Simulation summary

Calculations on CdS (P3m1) with HSE06+D3 yield a calculated E_g of 1.8 eV. Experimentally, CdS (hexagonal) has a band gap of 2.5 eV (direct, bulk).

Calculations on K4Li3Be3(BF4)F12 (P-43n) with HSE06 yield a calculated E_g of 9.1 eV.